Simulation summary

With our DFT code (r2SCAN), we obtain for 700 °C-grown SnSe + 35% SnS alloy (anion share 1, Na dopant at 10^19.9 atoms/cm³) a log₁₀(p/cm⁻³) of 20.44, a log10 concentration at the solubility limit (at./cm³) of 20.69 and a supersaturation of the dopant of -0.259 eV. Calculations on 350 °C-grown CuI + 20% CuBr alloy (anion share 0.4, Li dopant at 10^17.3 atoms/cm³) with VASP (PBEsol with hybrid band edges) yield a log₁₀(p/cm⁻³) of 18.20 and a compensating charge density (log10 of the value in cm⁻³) of 18.69. With HSE06 defect energies in mass action, we obtain for WS2 incorporating 10% WSe2 and 10^20.56 niobium atoms per cm³, grown at 1100 °C with anion share 0.77 under a hydrogen pressure of 10^−4 bar and subsequently heat-treated at 550 °C (remark: hydrogen from H2 or its compound with the anion, whichever gives it the lower chemical potential) a log₁₀(p/cm⁻³) of 20.56 and a supersaturation of the dopant of -0.0845 eV. With VASP (PBEsol), we obtain for 700 °C-grown WSe2 + 40% WS2 alloy (anion share 0.8, Nb dopant at 10^19.5 atoms/cm³) a log₁₀(p/cm⁻³) of 19.17 and a supersaturation of the dopant of -0.631 eV.